First-principles data

compound & symmetry & system & method & defect's donor level, below the conduction-band bottom [eV] & defect's acceptor level, above the valence-band top [eV] & defect's deepest level, from the nearer band edge [eV] \\
\hline
Cu₂MgSnTe₄ & I4̄2m & Cl interstitial & r2SCAN+rVV10, against HSE06's band edges & 0.53 & 0.40 & 0.40 \\